DFT results

Within PBEsol, ordered Ta0.5Nb0.5Co2 (P63mc, No. 186) (nonmagnetic calculation) (remark: doubtful) is found to have an average DOS within approximately ±0.4 eV of the Fermi level of 1.463 states/eV per atom.

FeIr6Cu (P4/mmm, No. 123) (with the lattice vectors of FePt6Cu) was studied in PBEsol, where its magnetization M equals 0.38 μ_B/atom.